First-principles data

According to r2SCAN, oxygen vacancy near the a-SiO2/a-InGaZnO4 interface (model 2) (6.6 Å into the amorphous InGaZnO4 from interface 1) (remark: one site in one model; the glass itself may hold the carrier; a nearby site is lower; a lower state of another sort isn't counted; a lower structure may be missing; the same calculation in HSE06 missed its lab check) has an ε(+2/0) − E_VBM, a-InGaZnO4 of 1.39 eV.